Computed values

Task: estimate the r2SCAN result for tetragonal zirconium(IV) sulfide (ZrS<sub>2</sub>) (I4<sub>1</sub>/amd) (remark: doubtful: it includes the strain energy of another functional's geometry).
Answer: energy relative to the P42/nmc phase -127.6 meV/atom

Task: estimate the PBEsol result for anatase-type zirconium oxide (I4<sub>1</sub>/amd).
Answer: energy relative to the P42/nmc phase 25.90 meV/atom